PBEsol ΔSCF on r2SCAN geometries gives Cl on S's site next to Nb on W's site in 2H-WS2 (P63/mmc) (2H polytype, at the measured lattice, charge 0, atom: S with 2 W at 2.40 Å and 1 Nb at 2.44 Å, 2.4 Å from the defect) (remark: such values missed their lab check, which had only other elements) a S 2p core-level shift relative to the perfect crystal of -0.28 eV.
HSE06 ΔSCF on r2SCAN geometries gives interstitial H next to interstitial H in zinc-blende ZnS (F-43m) (charge 0, atom: S with 4 Zn at 2.32 to 2.37 Å, 2.8 Å from the defect) (remark: such values missed their lab check, which had only other elements) a S 2p core-level shift relative to the perfect crystal of -0.09 eV.